DFT results

When SbAsS<sub>3</sub> [P2<sub>1</sub>/c] is calculated with the RPA on a reaction (on r2SCAN's orbitals), the exothermicity of O<sub>2</sub> uptake (RPA) is 3.81 eV per molecule. We ran the RPA on a reaction (on r2SCAN's orbitals) on Ag2CuVTe4 [P-42m] and found that its exothermicity of O<sub>2</sub> uptake (RPA) is 7.19 eV per molecule. We ran the RPA on a reaction (on r2SCAN's orbitals, with some energies from r2SCAN) on InGaS<sub>3</sub> [Cc] (reaction: uptake_O2) (remark: with the correction of another form of a product) and found that its exothermicity of O<sub>2</sub> uptake (RPA) is 4.57 eV per molecule. We ran the RPA on a reaction (on r2SCAN's orbitals, with some energies from r2SCAN) on zinc titanium nitride [P-4m2] (reaction: uptake_O2) (remark: with the correction of another form of a product) and found that its exothermicity of O<sub>2</sub> uptake (RPA) is 6.44 eV per molecule. We ran the RPA on a reaction (on r2SCAN's orbitals, with some energies from r2SCAN) on InS [Pnnm] (remark: with the correction of another form of a product) and found that its exothermicity of O<sub>2</sub> uptake (RPA) is 5.87 eV per molecule. We ran RPA, on the same equation on TlIn3S5 [C2/m] (reaction: uptake_O2) (remark: with the correction of another form of a product) and found that its exothermicity of O<sub>2</sub> uptake (RPA) is 3.91 eV per molecule.